Computed values

CInTiV (space group P-3m1, no. 164) by v2-sregTM -> density of electronic states g(E) within roughly 0.4 eV on either side of the Fermi level 0.534 states/eV per atom
AlInN2 (space group P3m1, no. 156) by r2SCANh -> calculated electronic band gap 2.0 eV [expt.: Al0.5In0.5N (alloy, wurtzite, P63mc): optical gap 2.56 eV (film, sputtered on sapphire, degenerate n-type 10^20-10^21 cm-3, Burstein-Moss shifted)]
Ca2Pd (space group P-62m, no. 189), (10-10) facet, 20.5 Å film by DFT-LDA -> density of electronic states g(E) within roughly 0.2 eV on either side of the Fermi level 0.470 states/eV per atom
Rh2Sn4Zn (space group R-3m, no. 166), Ag_Zn center, 1 in 4 by DFT (PBEsol) -> density of electronic states g(E) within roughly 0.4 eV on either side of the Fermi level 0.421 states/eV per atom